the reaction AlH2(acac)* → AlH2* + acac* on Al/Sc-terminated Al3Sc(111), acac: acetylacetonate; harmonic transition-state theory on RPBE//rev-vdW-DF2 (remark: the reactant is unbound in this method, so this means little); log10(k_f/s⁻¹) at 200 °C: 10.4; log10(k_f/s⁻¹) at 300 °C: 10.9; log10(k_f/s⁻¹) at 400 °C: 11.2
surface reaction cyclo[CH(SiI3)CHCHCHCH]* → cyclo[CH(SiI2)CHCHCHCH]* + I* over the Si-terminated (111) plane of CoSi2; optB88-vdW//rev-vdW-DF2 (remark: not checked against measurements); energy of reaction with all species adsorbed separately: -0.98 eV
zinc blende Ga0.75Sc0.25N with compensating cation and N vacancies on 4.17% and 4.17% of their respective sites, stress-free, one quasi-random Ga34Sc12N46 cell; GGA-PBEsol (remark: not checked against measurements); E − E_wz: 76.8 meV per formula unit
electron-impact cracking of CHF2O gas to COF2⁺ + H + 2e⁻, parent molecule: difluoromethoxy radical; CCSD(T)//ωB97X-D3(BJ) (remark: not checked against measurements); thermochemical reaction threshold ΔE(0 K): 13.10 eV
diamond cubic Si, substitutional As next to substitutional B, charge 0, C3v symmetry, local vibrational mode: the highest of 2, 2-fold degenerate; HSE06 at r2SCAN's lattice; harmonic wavenumber for a supercell of 64 lattice sites with single-k-point sampling: 636 cm^-1
α-Co, interstitial H atom, in the lowest form on its migration path; RPBE (remark: a rival form or path lies close; this method missed its lab check); V_rel: 2.0 Å^3
SiO2 (amorphous, dried, strained exposed Si, 1.4 free OH/nm²), reaction SiH4 → SiH3* + H*, 1.45 nm² cell; optB88-vdW//r2SCAN+rVV10 (remark: not checked against measurements; one patch of a glass that a learned potential made; the slab has a lower form); reaction energy from the separated reactants to the adsorbed products: -1.52 eV
NiAl (Pm-3m), in shear on (123) along [-1-11], other stresses relaxed; r²SCAN (remark: this method missed its lab check); ideal shear strength (first maximum of the true stress): 8.51 GPa; normalized ideal shear strength τ_max/G: 0.156
H/Ge(110) surface, H-covered everywhere but the reaction site, reaction SiH2Cl2(g) → SiHCl2* + H* (dissociative adsorption) at two bonded surface atoms (bare Ge and bare Ge), 1.36 nm² cell; RPBE//r2SCAN+rVV10 (remark: r2SCAN+rVV10 missed its lab check on barriers); activation barrier relative to the adsorbed state: 0.86 eV; TS energy vs. separated reactants: 1.11 eV; barrier for the reverse reaction: 1.77 eV; energetic span of the reaction path (largest rise from any state to a later one): 1.11 eV
the gas-phase dissociative ionization e⁻ + IrCp(C2H4) → IrCp + C2H4⁺ + 2 e⁻; PBE0-D3(BJ)//ωB97X-D3(BJ) (remark: not checked against measurements); thermochemical reaction threshold ΔE(0 K): 13.23 eV
vacant O site near the boundary between non-crystalline HfO2 and non-crystalline In3GaZn2O8, 5.1 Å into the amorphous HfO2 from interface 1, total charge +2, reaction: H in the O vacancy + H on a nearby anion → the vacancy + H2; HISS (remark: one path at one site in one model; the reactants have a lower arrangement; not checked against measurements); forward reaction barrier: 0.66 eV; energy of reaction (final minus initial state): 0.05 eV
rupture of the silicon–silicon bond in a Si(SiH3)(OH)2-SiH3 cluster representing silicon by HO2⁻ in aqueous medium without loss of the oxygen–oxygen bond, 3 further explicit waters, etchant at 1 mol/L, associative path; r2SCAN-D4/SMD//B3LYP-D4 (remark: this method missed its lab check; the change with temperature is unreliable); log₁₀(k_TST/s⁻¹) per bond (80 °C, [etchant] = 1 M): 7.3
aminated monoclinic HfO2(001), with 3.8 bridging NH2 and 3.8 bridging OH per nm², C atom (in C2H3O2; bonded to 2 O and C) of reacted acetic acid (split into C2H3O2 (on Hf) and H (on N)), coverage 0.95 per nm²; HSE06 ΔSCF on r2SCAN+rVV10 geometries (remark: its lab check passed, but had no case like this; the surface is metastable, as it has a lower form; other products may be lower; less sure, as electrons probably drifted into a level that the hole pulls down); C 1s binding energy (referenced to the vacuum level of the adsorbate-free surface, calibrated to one measured line): 293.42 eV
freestanding (011)-oriented ZrO2 thin film 8 cation layers thick, cut from the ferroelectric orthorhombic Pca2_1 phase, polar axis c, at +3% biaxial strain, with 1 × (OH⁻ added on the positive face and H⁺ added on the negative face) per 40 Å² cell; PBEsol on r2SCAN+rVV10 geometries (remark: not checked against measurements; includes the effect of the field from its faces' net charge; rough, as the bare film leaves this phase); ΔE per surface charge pair added by H2O uptake, vs. the bare slab (negative if favorable): -0.593 eV
wurtzite GaN with Sc on 33.3% of the cation sites, (0001) film at -2% biaxial strain, one quasi-random Ga32Sc16N48 cell; r2SCAN+rVV10 (remark: this method missed its lab check); high-frequency dielectric constant perpendicular to the c axis: 5.69; ε∞ (E ∥ c): 5.89
substitutional S at the Mo site 2.4 Å below the Si-terminated Mo3Si(110) surface; rev-vdW-DF2 (remark: this method missed its lab check on pure metals); S_Mo defect formation energy with chemical potentials from gas-phase H2S minus H2 for S and the elemental solid for Mo: 1.69 eV; solute segregation energy (zero at the corresponding site 4.1 Å deep, negative where this site is more stable): 0.17 eV